r2SCAN+SOC gives the Ta-Nb-Sn compound TaNbSn (space group No. 107) a mean atomic volume of 19.0 Å³ per atom. LDA gives the magnesium cadmium zinc sulfide Mg2CdZn2S5 (space group No. 119) (+3% biaxial (001) strain at constant perpendicular cell length) a strain energy of 16.63 meV per atom and a mean in-plane stress (negative in compression) of 3.920 GPa. AM05 gives Sr2SH2 (space group No. 164) a mean atomic volume of 20.7 Å³ per atom. MACE-MPA-0 (machine-learned potential) predicts that SrGeAs2O8 (space group C2/m) has a compression modulus of 62 GPa.